{"formula": "rhombohedral C2F6MgO6S2", "sg": "#148", "xc": "rVV10", "electron effective mass [m_e]": 1.02}
{"formula": "rhombohedral AuCs3Rb2Sb2", "sg": "#166", "xc": "DFT (r2SCAN)", "electron effective mass [m_e]": 0.22}
{"formula": "monoclinic CdK2S4Sn", "sg": "#5", "xc": "DFT (r2SCAN)", "electron effective mass [m_e]": 0.38}
{"formula": "Cd2Zn8Se3S5Te2", "sg": "C2", "xc": "DFT (PBEsol)", "electron effective mass [m_e]": 0.11}
{"formula": "tetragonal HgMg4SeTe4", "sg": "#82", "xc": "DFT (r2SCAN)", "electron effective mass [m_e]": 0.20}
{"formula": "CuAgCdI4", "sg": "C2", "xc": "DFT (r2SCAN)", "electron effective mass [m_e]": 0.27}
{"formula": "In2TeS", "sg": "Pmn21", "xc": "DFT (r2SCAN)", "remark": "doubtful: it relaxed to a cell whose proportions differ from the given one's by over 8%", "electron effective mass [m_e]": 0.37}
{"formula": "In2Ga2AlAs5", "sg": "I-4m2", "xc": "DFT (r2SCAN)", "electron effective mass [m_e]": 0.05}
{"formula": "orthorhombic InN4PZn2", "sg": "#31", "xc": "mBEEF", "electron effective mass [m_e]": 0.26}
{"formula": "cubic strontium gallate (SrGa2O4)", "sg": "#227", "xc": "DFT (PBEsol)", "electron effective mass [m_e]": 0.28}
{"formula": "cubic H6Na2Pd", "sg": "#225", "xc": "DFT (PBEsol)", "electron effective mass [m_e]": 0.41}
{"formula": "hexagonal sodium diselenide (NaSe)", "sg": "#194", "xc": "DFT (r2SCAN)", "electron effective mass [m_e]": 0.33}
{"formula": "Sn2PtS6", "sg": "R-3", "xc": "DFT (LDA)", "electron effective mass [m_e]": 1.02}
{"formula": "tetragonal As4GeMgSiZn", "sg": "#82", "xc": "DFT (PBEsol)", "electron effective mass [m_e]": 0.07}
{"formula": "Ga2AlAsS3", "sg": "Cm", "xc": "MGGAC", "electron effective mass [m_e]": 0.34}
{"formula": "orthorhombic Al5Sb3Se3", "sg": "#25", "xc": "DFT (r2SCAN)", "electron effective mass [m_e]": 0.25}
{"formula": "LaCoPoO6", "sg": "P312", "xc": "optPBE-vdW", "electron effective mass [m_e]": 1.35}
{"formula": "tetragonal Pb8S2Se5Te", "sg": "#139", "xc": "MS1", "electron effective mass [m_e]": 0.14}
{"formula": "rhombohedral silicon phosphide (SiP)", "sg": "#160", "xc": "HSE06+D3", "electron effective mass [m_e]": 0.31}
{"formula": "cubic F6LuY", "sg": "#225", "xc": "DFT (r2SCAN)", "electron effective mass [m_e]": 0.64}
{"formula": "monoclinic Se2Te", "sg": "#5", "case": "two-dimensional crystal, 3-layer slab", "xc": "r²SCAN+D3(BJ)", "remark": "doubtful", "electron effective mass [m_e]": 0.31}
{"formula": "Li2SrCaMg2Si2N6", "sg": "C2", "xc": "hybrid DFT (HSE06)", "electron effective mass [m_e]": 0.39}
{"formula": "MoTe2", "sg": "P-6m2", "case": "sheet, 4 layers", "xc": "EV93", "electron effective mass [m_e]": 0.54}
{"formula": "triclinic Fe3In2Si3", "sg": "#2", "xc": "DFT (r2SCAN)", "remark": "doubtful: the gap is so narrow that the bands may be inverted", "electron effective mass [m_e]": 2.86}
{"formula": "orthorhombic Br2Cl2MnNa2", "sg": "#25", "xc": "HLE16", "remark": "doubtful", "electron effective mass [m_e]": 5.01}
{"formula": "orthorhombic Ag2RaS4Sn", "sg": "#23", "xc": "DFT (PBEsol)", "electron effective mass [m_e]": 0.30}
{"formula": "rhombohedral I6Li2Te", "sg": "#148", "case": "two-dimensional crystal, 2-layer slab", "xc": "HSE12s", "remark": "doubtful", "electron effective mass [m_e]": 3.85}
{"formula": "monoclinic CdGe2O6Sn", "sg": "#15", "xc": "SG4", "electron effective mass [m_e]": 0.92}
{"formula": "Fr3KCl4", "sg": "Cmmm", "xc": "LAK", "electron effective mass [m_e]": 0.38}
{"formula": "monoclinic Pb4SSe4Sn", "sg": "#12", "xc": "HISS", "remark": "doubtful", "electron effective mass [m_e]": 0.15}
{"formula": "KRhTe2", "sg": "P-3m1", "xc": "DFT (PBEsol)", "electron effective mass [m_e]": 0.24}
{"formula": "rhombohedral Ge4S2SnTe3", "sg": "#160", "xc": "DFT (LDA)", "electron effective mass [m_e]": 0.31}